Calculated properties

## aminated monoclinic HfO2(001) slab with 3.8 NH2 and 3.8 OH per nm², both in bridge sites, C atom (in C7H5CoO2; bonded to O and Co) of reacted CoCp(CO)2 (turned into C7H7CoNO2 (with NH2 from the slab, on Hf)), surface concentration Γ = 0.95 nm⁻²
r2SCAN on r2SCAN+rVV10 geometries results
remark: the surface is metastable, as it has a lower form; other products may be lower
Bader atomic charge q(C) in the electronic ground state: 0.82 e